First-principles data

[LAK on r²SCAN geometries] amorphous-phase InGaZnO₄, O atom (bonded to 1 In, 1 Ga and 2 Zn; 3.41 Å from the defect) at an O vacancy holding one H (charge +1; as H on metal; the missing O was bonded to 1 In, 1 Ga and 2 Zn; nearest metals Zn at 2.1 Å, Ga at 2.1 Å, In at 2.1 Å, Zn at 2.3 Å and Zn at 3.3 Å) (remark: such values missed their lab check; a learned potential made the glass): ¹⁷O QCC (C_Q) = -2.75 MHz